DFT results

1. PbGe3 (P-6m2): r²SCAN+rVV10 density of states within about 0.2 eV of the Fermi level 0.124 states/eV per atom
2. HfNbSiGe (Pmmm): rSCAN density of states within about 0.2 eV of the Fermi level 0.467 states/eV per atom